Calculated properties

With r2SCAN, we obtain for Ni_Si at the (131) twin boundary in C54 TiSi2 (on the Si site 1.8 Å from the boundary plane, 1 solute atom per 0.73 nm², a < b < c setting) (remark: not checked against measurements) an energy of the segregated solute minus that of the solute on a substitutional site in bulk TiSi2 of -0.65 eV.

Calculations on Sb-for-Si substitutional defect at the coincidence heterointerface between C54 TiSi2(001) and Ti-terminated TiN(111) (substituting on the most open Si site, one solute atom per 1.38 nm², matched at 7:19 surface cells, rotated by 4.2°, TiN strained by -3.1% and -3.6%, with a the shortest axis and c the longest) with r2SCAN (remark: not checked against measurements; an idealized interface, with no sites tried inside the TiN; may not be fully relaxed; the host has moments that may be an artifact; the interface was relaxed in a higher electronic state) yield an energy of the segregated solute minus that of the solute on a substitutional site in bulk TiSi2 of -0.51 eV.